Computed values

[DFT-HSE06] calcium yttrium oxoborate [Cm, no. 8], temperature: 300: lattice thermal conductivity along c at 300 K by the Boltzmann equation in HSE06 = 2.23 W/(m K); vs experiment: thermal conductivity = 3.01 W/(m K) (single crystal, along Z, 293 K, along dielectric axis Z)
[G0W0@r2SCAN] α-bismuth iron oxide, start: r²SCAN: band gap by G0W0 from r2SCAN = 2.85 eV, least direct gap within one spin by G0W0 from r2SCAN = 2.92 eV, splitting of the conduction edge between the spins by G0W0 from r2SCAN = 0.00 eV, splitting of the valence edge between the spins by G0W0 from r2SCAN = 0.00 eV
[AMSET without the carriers' screening of phonons (r2SCAN's bands fitted to HSE06's, with spin-orbit coupling)] Mg2CdZnSe4 [I-42m]: share of polar phonons in the pure crystal's scattering of electrons at 900 K = 96 %, ratio of the best axis's peak power factor with electrons at 900 K by AMSET to the worst axis's at that doping = 1.1, peak power factor with electrons at 900 K by AMSET along the best axis = 4.3 μW/(cm K²), conductivity with 10¹⁹ electrons per cm³ at 900 K by AMSET = 70 S/cm, mobility with 10¹⁹ electrons per cm³ at 900 K by AMSET = 44 cm²/(V s)
[DFT-r2SCAN] ZrMoN2 [P6_3/mmc, no. 194]: bulk modulus = 289 GPa